First-principles data

AgAlO2 (P63/mmc) by r²SCAN+rVV10 => conduction-band density of states effective mass 0.66 mₑ, hole DOS mass 17.20 mₑ, minimum energy separation to the next conduction band for states near the CBM 1.45 eV, electron effective mass in the lightest direction 0.27 mₑ, maximum directional electron effective mass 1.08 mₑ, splitting between the spin-up and spin-down conduction band minima 0.00 eV
tetragonal Ba₈CaZn₇As₈F₈ (I4̄m2, tetragonal) by GGA-PBEsol => shear modulus G 29 GPa, Young modulus 73 GPa